DFT results

## In4B6O15 (R3)
DFT-r2SCAN results
heat of formation: -2.2 eV/atom

## Sc2NiPd (Fm-3m)
DFT-r2SCAN results
imaginary part of the interband dielectric function at 3 eV: 8.4
imaginary part of the interband dielectric function at 5 eV: 12

## HfNiPd (I4mm)
DFT-r2SCAN results
spectral reflectance R(λ) at 450 nm: 38 %
spectral reflectance R(λ) at 550 nm: 37 %
spectral reflectance R(λ) at 633 nm: 42 %
spectral reflectance R(λ) at 650 nm: 44 %

## Ba8PtAg2In (P2/m)
DFT-r2SCAN results
In 5s orbital occupancy per atom: 1.8
centroid of the occupied In 5s PDOS (EF = 0): -5.07 eV
In 5p orbital occupancy per atom: 3.3
centroid of the occupied In 5p PDOS (EF = 0): -0.83 eV

## RaBiPtO6 (P312)
r2SCAN shifted to the HSE06 gap results
refractive index perpendicular to the c axis at 589 nm: 1.58
real part of the refractive index for E ∥ c at 589 nm: 2.16

## Zr5Sn4 (P63/mcm)
DFT-r2SCAN results
cell volume per atom: 22 A^3/atom

## Rb2Sr2(CO3)3 (I2_13)
DFT-r2SCAN results
conduction-band effective mass: 0.71 mₑ

## Li5MnOF5 (P-6m2)
r2SCAN+U results
ΔE to next VB (same spin): 0.07 eV

## Cs4GaI5 (I4)
r2SCAN+rVV10 results
Ga–I nearest-neighbor distance: 2.96 Å
Cs–I nearest-neighbor distance: 3.76 Å

## C30H24CoN4O8 (P-1)
r2SCAN+rVV10 results
electron mass 5° off the [011] direction: 3.6 mₑ
electron mass 6° off the [01−1] direction: 38 mₑ
electron effective mass m* along a direction tilted 5° from the reciprocal axis a*: 50 mₑ

## HfPt5Al (P4/mmm)
DFT-r2SCAN results
avg. Bader vol. (Hf): 11.3 Å³
avg. Bader vol. (Pt): 19.4 Å³
avg. Bader vol. (Al): 4.4 Å³

## Sc4Pd3 (R-3m)
DFT-r2SCAN results
imaginary part of the interband dielectric function at 0.5 eV: 67
imaginary part of the interband dielectric function at 0.75 eV: 61
imaginary part of the interband dielectric function at 1 eV: 35
imaginary part of the interband dielectric function at 1.25 eV: 20
imaginary part of the interband dielectric function at 1.5 eV: 13
imaginary part of the interband dielectric function at 2 eV: 11

## AuScSnS3 (Pnma)
DFT-r2SCAN results
avg. Bader vol. (Au): 24.7 Å³
avg. Bader vol. (Sc): 10.4 Å³
avg. Bader vol. (Sn): 20.8 Å³
avg. Bader vol. (S): 26.0 Å³

## La2Ni3RhSb4 (P-4m2)
DFT-r2SCAN results
electric field gradient (EFG) Vzz at lanthanum nuclei: -1.10 ×10²¹ V/m²
η of the EFG at La: 0.98
size of the La NMR quadrupolar coupling CQ: 5.50 MHz
highest nuclear quadrupole resonance frequency of lanthanum: 1.06 MHz
electric field gradient (EFG) Vzz at rhodium nuclei: -2.14 ×10²¹ V/m²
η of the EFG at Rh: 0.00

## KScSe4 (P4/nbm)
DFT-HSE06 results
calculated band gap: 0.9 eV

## ZrNbIn2 (P4/mmm)
DFT-r2SCAN results
size of the Nb NMR quadrupolar coupling CQ: 42.9 MHz
highest nuclear quadrupole resonance frequency of niobium: 7.14 MHz
electric field gradient (EFG) Vzz at indium nuclei: -14.2 ×10²¹ V/m²
η of the EFG at In: 0.09
size of the In NMR quadrupolar coupling CQ: 265 MHz
highest nuclear quadrupole resonance frequency of indium: 44.2 MHz

## WMoC (P2_1/c)
DFT-r2SCAN results
ωp: 4.63 eV
square root of the mean-square Fermi velocity: 4.52 ×10⁵ m/s
ρ0λ product: 11.1 ×10⁻¹⁶ Ω m²
ħω_p,min: 4.06 eV
max. plasma freq.: 4.90 eV
ρ0λ along the best axis: 9.94 ×10⁻¹⁶ Ω m²

## C15H14N2O5W (P21)
r2SCAN+rVV10 results
avg. Bader vol. (N): 11.7 Å³
avg. Bader vol. (H): 6.8 Å³
avg. Bader vol. (W): 13.3 Å³
avg. Bader vol. (C): 10.1 Å³
avg. Bader vol. (O): 19.8 Å³

## Y2Ir2Ga (Immm)
DFT-r2SCAN results
imaginary part of the interband dielectric function at 3 eV: 16
imaginary part of the interband dielectric function at 5 eV: 6.8

## Ru2CrSb (Fm-3m)
DFT-r2SCAN results
shear modulus: 98.4 GPa
Young's modulus: 256 GPa
Poisson ratio: 0.30
mass density: 10.4 g/cm3
bulk modulus under hydrostatic loading: 216 GPa
universal anisotropy factor AU: 0.88

## HfFe4Au (F-43m)
DFT-r2SCAN results
size of the spin moment per hafnium atom with spin-orbit interaction included: 0.50 μB
size of the spin moment per iron atom with spin-orbit interaction included: 2.63 μB
net μ_spin (SOC): 9.29 μB per formula unit

## Ba3ScSb3 (P2_1/c)
r2SCAN+rVV10 shifted to the HSE06 gap results
real part of the refractive index for E ∥ b at 589 nm: 3.28
RI at 589 nm (49° from the c axis): 3.33
refractive index at 589 nm for light polarized at 40° to a: 3.69

## CsRb2NpF8 (I-4m2)
r2SCAN+U results
⟨q_Bader⟩(Cs): 0.93 e
⟨q_Bader⟩(Rb): 0.92 e
⟨q_Bader⟩(Np): 3.08 e
⟨q_Bader⟩(F): -0.73 e

## In4IBr3 (Cmmm)
r2SCAN+rVV10 shifted to the HSE06 gap results
calculated absorption threshold measured from the band-gap energy: 0.20 eV
absorption threshold for vertical transitions at α = 10 μm⁻¹: 2.62 eV
589 nm absorption coefficient due to k-conserving transitions: 4.9 per μm
photovoltaic efficiency limit of a 0.5 μm film from direct optical transitions: 26.9 %